Simulation summary

According to PBEsol on HSE06 geometries, the Ga(In)-Mg(In) associate in bixbyite In2O3 (charge 0, spin 1/2, on the In site with 6 O at a mean 2.18 Å and the In site with 6 O at a mean 2.19 Å, about C1 symmetry, nucleus: In with 6 O at 2.18 to 2.20 Å, 3.78 Å from the atom with the most spin) (remark: a lower, rearranged state exists) has a quadrupolar coupling constant C_Q of ¹¹⁵In of 147 MHz and an atomic spin population (Voronoi partitioning) of -0.002 electrons.